Calculated properties

LaAu₃Ge (Cm), (010) facet, 13.0 Å film
functional: r2SCAN
remark: doubtful: it includes the strain energy of another functional's geometry
surface formation energy: 0.99 J/m²

Pb₆SSe₂Te₃ (P1), neutral V_Pb (next to 2 Se and 4 Te), 24-atom cell, from the pure elements
functional: r2SCAN
remark: doubtful: it includes the strain energy of another functional's geometry
defect formation energy: 1.88 eV

VCu₃O₆ (Cmc2₁), (100) facet, 7.9 Å film
functional: LDA
remark: doubtful
WF: 7.21 eV

TiNbGe (P6̄2m), (101̄0) facet, 5.9 Å film
functional: WC
density of states within about 0.2 eV of the Fermi energy: 1.278 states/eV per atom

Mg₃La₃Ir₂Au (P6̄2m)
functional: PBEsol
single-crystal elastic constant C33: 109.8 GPa
single-crystal elastic constant C44: 39.88 GPa
ν_VRH: 0.339
longitudinal sound velocity v_l (polycrystalline): 3.683 km/s
polycrystalline transverse sound velocity: 1.817 km/s
Debye temperature from elastic constants: 215.2 K

BaGaAlS₄ (P4/nbm), neutral Ga_Al, 28-atom cell
functional: LDA
theoretical largest E_g near the Fermi energy: 2.462 eV
theoretical HOMO-LUMO gap: 2.462 eV

Fr₂Se (Fm3̄m), (110) facet, 6.0 Å film
functional: PBEsol
surface formation energy: 0.16 J/m²

CuInSn2 (P4/mmm), (110) surface, 11.3 Å film
functional: HSE06
density of states within about 0.2 eV of the Fermi energy: 0.396 states/eV per atom

Ti₆TaCo₅ (Immm), neutral V_Ti (next to 7 Co, 1 Ta and 6 Ti), 24-atom cell, from the pure elements
functional: r2SCAN
remark: doubtful: it includes the strain energy of another functional's geometry
defect formation energy: 2.80 eV

SrLa2Ag2Al7 (C2/m), Cd substituting for Ag, 1 in 6
functional: HSE06
substitution energy E_sub: 0.18 eV

TiAu₂Al (Fm3̄m), (110) facet, 11.3 Å film
functional: MS-PBEl
density of states within about 0.2 eV of the Fermi energy: 0.696 states/eV per atom

YInAl2N4 (I-4), neutral H interstitial, 40-atom cell
functional: r2SCAN
maximum host-atom displacement Δr_max: 0.185 Å

low cordierite Mg₂Al₄Si₅O₁₈
functional: r2SCAN
a-axis lattice constant: 9.722 Å
cell parameter along the b axis: 17.09 Å
lattice constant c: 9.370 Å
experimental value: a = 9.784, c = 9.349 Å (cordierite, powder, 298 K, on the paper's own axes)

Hf3Zr3TaN8 (R-3m), neutral Zr vacancy, 30-atom cell
functional: r2SCAN
density of states within about 0.4 eV of the Fermi energy: 0.196 states/eV per atom

Sc₅Ru₄In (P4/mmm)
functional: PBEsol
mean atomic volume: 17.1 Å3/atom

In₂CrTeO₈ (Cmmm), (010) facet, 3.4 Å film
functional: HSE06
remark: doubtful: this k-mesh is coarse for a metal
electron affinity: 5.60 eV

dititanium carbide (I4₁/amd), Ru_Ti, 1 in 16
functional: r2SCAN
substitution energy E_sub: 1.51 eV

FePd₉Ag₂ (P4/mmm)
functional: optPBE-vdW
density of states within about 0.4 eV of the Fermi energy: 0.990 states/eV per atom
degree of spin polarisation around E_F: -21.07 %
highest spin magnetic moment among all atomic sites: 3.235 μ_B

RuNi₃Si₈ (Fmmm), neutral V_Ni (site 2 of 2), 24-atom cell, from the pure elements
functional: r2SCAN
defect formation energy: 2.47 eV

PbBiSbO₆ (P312)
functional: r2SCAN
mean atomic volume: 15.4 Å3/atom

NbWS2Te2, sheet
functional: HISS
remark: doubtful
WF: 5.29 eV

Zr3Ru4Ga (C2/m)
functional: r2SCAN
density of states within about 0.4 eV of the Fermi energy: 0.382 states/eV per atom

LaFeAl₁₁ (P1̄), neutral V_Al (next to 8 Al and 2 Fe), 26-atom cell, from the pure elements
functional: PET-MAD-S 1.6 (machine-learned potential)
defect formation energy: 0.73 eV

Ti₃GaC (Cmmm), neutral V_Ga, 30-atom cell
functional: r²SCAN+D3(BJ)
density of states within about 0.4 eV of the Fermi energy: 0.684 states/eV per atom

Ni₉Al₂Ge (P4/mmm), neutral Al_Ni (site 2 of 4), 48-atom cell, from the pure elements
functional: PET-OMat-S (machine-learned potential)
defect formation energy: -0.87 eV

Au₃Ag (I4/mmm), (100) facet, 4.1 Å film
functional: mBEEF
theoretical VBM–CBM gap: 0.00 eV

ordered Sn₀.₅Ge₀.₅Se₂ (P4̄2c), neutral V_Ge, 24-atom cell
functional: LDA
theoretical largest E_g near the Fermi energy: 0.701 eV
theoretical HOMO-LUMO gap: 0.701 eV

Ca₃IrAl₃Si₂, film, in (101̄0) orientation,, about 12 Å thick (on the ordered crystal's own axes), with Mg for the outermost Ca
functional: HSE06
density of states within about 0.2 eV of the Fermi energy: 0.362 states/eV per atom

Y₄CoIrPd (P2/m)
functional: PET-OMat-S (machine-learned potential)
mean atomic volume: 22.6 Å3/atom

Mn2Al3Si2 (Cm)
functional: vdW-DF-cx
net magnetization: 0.03 μB per atom

BiSb₅Te₉ (P3m1), neutral V_Te (site 9 of 9), 45-atom cell
functional: SCAN
theoretical largest E_g near the Fermi energy: 0.333 eV
theoretical HOMO-LUMO gap: 0.333 eV

Ba₂PbB₆O₁₂ (R3̄), neutral V_O (next to 2 B), 42-atom cell, from the pure elements
functional: HSE06
defect formation energy: 5.60 eV